Simulation summary

Calculations on the band of the O-H stretch of OH bonded to Hf and In (mixed with the O-H stretch of OH bonded to Hf; one mode per cell) at the reacting site after the step Hf-O-H* + InMe3 → Hf-O-InMe2* + CH4 (earlier: HfCl4 binds at O-H and loses Cl as HCl, then H2O replaces the grafted group's Cl with OH, releasing HCl (three times)) on α-cristobalite SiO2(101) surface with 4.9 single silanol groups per nm² (in-plane cell area of 1.6 nm²) with r2SCAN+rVV10 (remark: not checked against measurements; the product may have lower forms) yield an absolute IR intensity A per cell (E-field perpendicular to the surface) of 9.8 km/mol.